DFT results

Compound	Space group	System	Theory	Result
TiSiO4	F-43m	electrons	HSE06 with spin–orbit coupling	300 K Seebeck coefficient when doped to 1e+18 carriers per cubic centimeter -743 μV K⁻¹; 300 K Seebeck coefficient when doped to 1e+19 carriers per cubic centimeter -545 μV K⁻¹; 300 K Seebeck coefficient when doped to 1e+20 carriers per cubic centimeter -348 μV K⁻¹; 300 K Seebeck coefficient when doped to 1e+21 carriers per cubic centimeter -161 μV K⁻¹
MgZnCoF$_6$	P-31c, trigonal	T = 300 K	r²SCAN+U	phonon frequency below which 50% of the heat is carried 73 cm⁻¹; phonon frequency below which 90% of the heat is carried 224 cm⁻¹